{"formula": "intermediate in the aqueous oxidation of the Si-Si bond of SiF2-Si on an edge of a ten-atom cage cut from silicon and capped with H, as on a (100) face (a cluster model of silicon) by H2SO5", "case": "3 further explicit waters, etchant at 1 mol/L, its parts already together, multistep oxidation; at this point: adduct", "xc": "B3LYP-D4/C-PCM", "Si-Si distance (bond to the leaving group) [Å]": 2.375, "Si-O distance (new bond) [Å]": 1.809, "angle between the new bond and the bond to the leaving group [degrees]": 83}